compound; space group; case; functional; remark; result
CoNi₂Al₄; R3̄m; -; MACE-MPA-0 (machine-learned potential); without LO-TO splitting; top optical phonon 342 cm⁻¹
FeZrBr₆; C2/m; tellurium substitutional on bromine (site 2 of 2), 1 in 24; HSE; doubtful: the run may have ended in a false, metastable or unconverged electronic or spin state; largest spin moment on one atom 3.639 μB
(100) β-TiCu₃ surface; -; 4.3 Å film; WC; -; computed band gap 0.0 eV
Zr₃AlO; Cmcm; -; r²SCAN; -; "lattice constant a 3.391 Å; lattice constant b 11.43 Å; lattice constant c 8.899 Å"
Ca₂Pt₃ZnSi₄; P4̄m2; neutral zinc antisite on the silicon site (site 3 of 3), 40-atom cell; HSE; -; density of states within about 0.4 eV of the Fermi level 0.311 states/eV per atom
TaPd₂Zn; -; (110)-oriented film, about 8 Å thick, with Rh for the outermost Pd; HSE; -; computed band gap 0.0 eV
(001) Rh₈Co surface; I4/mmm; 7.5 Å film; LDA; not the ground state; net moment 0.3 μB per atom
(110) LaPt surface; Fm3̄m; 8.4 Å film; r²SCAN; -; "mean distance to the nearest neighbour 2.864 Å; distance between the film's outermost nuclei 6.455 Å; shortest distance between two atoms 2.846 Å"
(100) ZrIn₃ surface; I4/mmm; 4.2 Å film; MS-B86bl; doubtful: it includes the strain energy of another functional's geometry; surface energy 1.1 J/m²
galena (PbS); -; tantalum substitutional on lead, 1 in 16; GGA-PBEsol; doubtful; substitution energy 1.4 eV
L12 TaRh₃; Pm3̄m; tungsten substitutional on rhodium, 1 in 24; LDA; -; density of states within about 0.4 eV of the Fermi level 0.633 states/eV per atom
LiUFe₄P₄; Cmmm; sulfur substitutional on phosphorus (site 1 of 2), 25% S; r²SCAN+rVV10; -; density of states within about 0.4 eV of the Fermi level 0.677 states/eV per atom
(110) WVO₄ surface; I4₁md; 4.7 Å film; GGA-PBEsol; -; surface energy 1.4 J/m²
Hf₃NbC₄; Cmmm; -; GGA-PBEsol; -; density of states within about 0.4 eV of the Fermi level 0.234 states/eV per atom
(101) CuGa₂Te₄ surface; I4̄2m; 10.3 Å film; vdW-DF-cx; -; work function 5.0 eV
BaPdAgZn; -; (112̄0)-oriented film, about 9 Å thick; r²SCAN; -; density of states within about 0.2 eV of the Fermi level 0.337 states/eV per atom